Calculated properties

Cd3 Mg1 S6 Zn2 (Cm) by HSE06 -> average distance d_avg from S to the 4 nearest atoms 2.469 Å